Computed values

According to DFT (r2SCAN), GaAg₃Mg₂ [Cmmm, #65] has a bulk modulus of 74 GPa.
According to r2SCAN+rVV10, CsNb2Sb2 [P-3m1] has a bulk modulus of 31 GPa.